compound, space group, case, functional, remark, result
cubic Cs2ZrI6 (cesium zirconium iodide), Fm-3m, -, DFT-PBEsol, -, lowest optical phonon at the zone centre (negative if imaginary) 13.60 cm⁻¹
trigonal InVSbF6, P3, -1% equibiaxial strain in (0001), rVV10, -, lowest optical phonon at the zone centre (negative if imaginary) 78.20 cm⁻¹
tetragonal CuAgZr4, P4/mmm, -, DFT-PBEsol, -, lowest optical phonon at the zone centre (negative if imaginary) 79.69 cm⁻¹
monoclinic AuKCsP, P21/m, at p = 2 GPa, DFT-PBEsol, -, lowest optical phonon at the zone centre (negative if imaginary) 43.29 cm⁻¹
B11 TiAg, P4/nmm, -, DFT-PBEsol, -, lowest optical phonon at the zone centre (negative if imaginary) 97.67 cm⁻¹
Cs2InP, Amm2, -, PET-MAD-S 1.6 (machine-learned potential), -, lowest optical phonon at the zone centre (negative if imaginary) 37.77 cm⁻¹
tetragonal Cu2SrO2, I41/amd, uniaxial strain ∥ [001]: -2%, DFT-r2SCAN, -, lowest optical phonon at the zone centre (negative if imaginary) 56.04 cm⁻¹; mean electronic relative permittivity 5.580; long-wavelength refractive index (mean over directions) 2.362; birefringence (extraordinary less ordinary index) -0.050
Cd5S3SeTe, Imm2, -, DFT-r2SCAN, -, lowest optical phonon at the zone centre (negative if imaginary) 30.18 cm⁻¹
stannite InMn2CuSe4, -, -2.25% equibiaxial strain in (001), B3LYP, -, lowest optical phonon at the zone centre (negative if imaginary) 63.09 cm⁻¹
rhombohedral KClF6, R-3, -, SevenNet-l3i5 (machine-learned potential), doubtful, lowest optical phonon at the zone centre (negative if imaginary) 18.45 cm⁻¹
orthorhombic BSe (boron monoselenide), Fmm2, -, SevenNet-0+D3(BJ) (machine-learned potential), doubtful: it relaxed to a cell whose proportions differ from the given one's by over 8%, lowest optical phonon at the zone centre (negative if imaginary) 82.81 cm⁻¹
tetragonal GaTa3, P4/mmm, -, DFT-HSE06, -, lowest optical phonon at the zone centre (negative if imaginary) 114.1 cm⁻¹
tetragonal ordered AlP0.25As0.75, P-4m2, -, PBEsol+D3(BJ), -, lowest optical phonon at the zone centre (negative if imaginary) 79.14 cm⁻¹
cubic RhFe3, Pm-3m, -, DFT (LDA), not the ground state; doubtful, lowest optical phonon at the zone centre (negative if imaginary) 105.3 cm⁻¹
rhombohedral Sn2Se3 (tin sesquiselenide), R-3m, -, rVV10, -, lowest optical phonon at the zone centre (negative if imaginary) 44.82 cm⁻¹
orthorhombic RuNO2F6, Cmmm, at p = 6 GPa, SevenNet-0+D3(BJ) (machine-learned potential), -, lowest optical phonon at the zone centre (negative if imaginary) -77.82 cm⁻¹